HLuO2 (Pa-3)
functional: PBEsol
calculated band gap: 4.62 eV